## hydroxylated wurtzite ZnO(0001), with 5.6 bridging OH per nm², Sn atom (in Br3Sn; bonded to 3 Br, and to 2 O of the surface) of the adsorbed product of the step O-H* + SnBr4 → O-SnBr3* + HBr, coverage 0.92 per nm²
r2SCAN ΔSCF on r2SCAN+rVV10 geometries results
remark: not checked against measurements; the slab has an unscreened polarization field; the product may have lower forms
initial-state part of the Sn 3d5/2 shift (relative to Sn bonded to 4 Br in gaseous SnBr4): -3.13 eV